First-principles data

[PBE0-D3(BJ)//ωB97X-D3(BJ)] SF₅Br → SF₅ + Br (gas phase) (remark: not checked against measurements): bond dissociation energy at 0 K = 1.80 eV
[B2GP-PLYP-D3(BJ)//ωB97X-D3(BJ)] dissociation of gaseous Mn(CO) into Mn and CO (remark: not checked against measurements): bond dissociation energy at 0 K = 0.01 eV
[CCSD(T)//ωB97X-D3(BJ)] gas-phase dissociation GaH(OtBu) → GaH + OtBu (remark: not checked against measurements): bond dissociation energy at 0 K = 2.48 eV
[CCSD(T)//ωB97X-D3(BJ)] the gas-phase dissociation SiBrI → SiI + Br (remark: not checked against measurements): bond dissociation energy at 0 K = 3.53 eV
[B2GP-PLYP-D3(BJ)//ωB97X-D3(BJ)] gas-phase dissociation SeH(tBu) → Se(tBu) + H (remark: not checked against measurements): bond dissociation energy at 0 K = 3.14 eV
[CCSD(T)//ωB97X-D3(BJ)] the gas-phase dissociation Y(SiH3)Cl2 → Y(SiH3)Cl + Cl (remark: not checked against measurements): bond dissociation energy at 0 K = 5.41 eV
[PBE0-D3(BJ)//ωB97X-D3(BJ)] loss of OH from BCl(OH) to give BCl in the gas phase (remark: not checked against measurements): bond dissociation energy at 0 K = 4.83 eV
[PBE0-D3(BJ)//ωB97X-D3(BJ)] the gas-phase dissociation pyrrolidine → C4H8N (SMILES [CH]1CCCN1) + H (remark: not checked against measurements): bond dissociation energy at 0 K = 3.62 eV
[B2GP-PLYP-D3(BJ)//ωB97X-D3(BJ)] the gas-phase dissociation SnCl2(OMe) → SnCl(OMe) + Cl (remark: not checked against measurements): bond dissociation energy at 0 K = 1.68 eV
[B2GP-PLYP-D3(BJ)//ωB97X-D3(BJ)] the gas-phase dissociation TeO2F2 → TeOF2 + O (remark: not checked against measurements): bond dissociation energy at 0 K = 1.76 eV
[B2GP-PLYP-D3(BJ)//ωB97X-D3(BJ)] GeClBr₂ → GeClBr + Br (gas phase) (remark: not checked against measurements): bond dissociation energy at 0 K = 1.45 eV
[ωB97M-V//ωB97X-D3(BJ)] the gas-phase dissociation PMe2(NHtBu) → PMe2 + NHtBu (remark: not checked against measurements): bond dissociation energy at 0 K = 3.29 eV
[B2GP-PLYP-D3(BJ)//ωB97X-D3(BJ)] gas-phase dissociation ZrCp(NMe2) → ZrCp + NMe2 (remark: not checked against measurements; a ground state's spin is unsure): bond dissociation energy at 0 K = 4.02 eV
[CCSD(T)//ωB97X-D3(BJ)] gas-phase dissociation GaCl(NMe3) → Ga(NMe3) + Cl (remark: not checked against measurements): bond dissociation energy at 0 K = 4.80 eV
[PBE0-D3(BJ)//ωB97X-D3(BJ)] gas-phase dissociation Sn(OH)(Me-amd) → Sn(OH) + Me-amd, Me-amd: N,N'-dimethylacetamidinato (remark: not checked against measurements): bond dissociation energy at 0 K = 3.40 eV
[ωB97M-V//ωB97X-D3(BJ)] loss of SiCl₃ from Co(SiCl₃)(CO) to give Co(CO) in the gas phase (remark: not checked against measurements; spin-contaminated): bond dissociation energy at 0 K = 3.12 eV
[PBE0-D3(BJ)//ωB97X-D3(BJ)] gas-phase dissociation n-C3F7OCF=CF2 → CF2CFOCF2CF2 + CF3, parent molecule: perfluoro(propyl vinyl ether) (remark: not checked against measurements): bond dissociation energy at 0 K = 3.66 eV
[PBE0-D3(BJ)//ωB97X-D3(BJ)] gas-phase dissociation Ti(C5Me5)(OMe)3 → Ti(OMe)3 + C5Me5 (remark: not checked against measurements): bond dissociation energy at 0 K = 2.82 eV
[ωB97M-V//ωB97X-D3(BJ)] loss of NSi₂H₆ from SiH(NSi₂H₆) to give SiH in the gas phase (remark: not checked against measurements): bond dissociation energy at 0 K = 4.68 eV
[B2GP-PLYP-D3(BJ)//ωB97X-D3(BJ)] gas-phase dissociation GaH3(thf) → GaH2(thf) + H, thf: tetrahydrofuran (remark: not checked against measurements): bond dissociation energy at 0 K = 3.49 eV
[r2SCAN-D4//ωB97X-D3(BJ)] gas-phase dissociation ZrCl2(NMe2) → ZrCl(NMe2) + Cl (remark: not checked against measurements; a ground state's spin is unsure): bond dissociation energy at 0 K = 5.42 eV
[B2GP-PLYP-D3(BJ)//ωB97X-D3(BJ)] GeH₂Br₂ → GeH₂Br + Br (gas phase) (remark: not checked against measurements): bond dissociation energy at 0 K = 3.43 eV
[r2SCAN-D4//ωB97X-D3(BJ)] the gas-phase dissociation InMe2(OMe) → InMe(OMe) + CH3 (remark: not checked against measurements): bond dissociation energy at 0 K = 2.33 eV
[CCSD(T)//ωB97X-D3(BJ)] gas-phase dissociation GaMe(OH) → GaMe + OH (remark: not checked against measurements): bond dissociation energy at 0 K = 2.90 eV
[PBE0-D3(BJ)//ωB97X-D3(BJ)] gas-phase dissociation AlMe(acac) → Al(acac) + CH3, acac: acetylacetonato (remark: not checked against measurements): bond dissociation energy at 0 K = 1.99 eV
[B2GP-PLYP-D3(BJ)//ωB97X-D3(BJ)] PCl₂Br → PCl₂ + Br (gas phase) (remark: not checked against measurements): bond dissociation energy at 0 K = 2.56 eV
[r2SCAN-D4//ωB97X-D3(BJ)] gas-phase dissociation BCl2(NEtMe) → BCl(NEtMe) + Cl (remark: not checked against measurements): bond dissociation energy at 0 K = 5.00 eV
[ωB97M-V//ωB97X-D3(BJ)] gas-phase dissociation ZnEt2(AsH3) → ZnEt(AsH3) + C2H5 (remark: not checked against measurements): bond dissociation energy at 0 K = 2.87 eV
[CCSD(T)//ωB97X-D3(BJ)] loss of the allyl radical from gaseous Mn(C3H5) (remark: not checked against measurements): bond dissociation energy at 0 K = 1.11 eV
[CCSD(T)//ωB97X-D3(BJ)] the gas-phase dissociation SbH2F → SbH2 + F (remark: not checked against measurements): bond dissociation energy at 0 K = 4.36 eV
[B2GP-PLYP-D3(BJ)//ωB97X-D3(BJ)] TiHF₂ → TiF₂ + H (gas phase) (remark: not checked against measurements): bond dissociation energy at 0 K = 2.68 eV
[PBE0-D3(BJ)//ωB97X-D3(BJ)] gas-phase dissociation MoOCl(OtBu) → MoCl(OtBu) + O (remark: not checked against measurements): bond dissociation energy at 0 K = 6.52 eV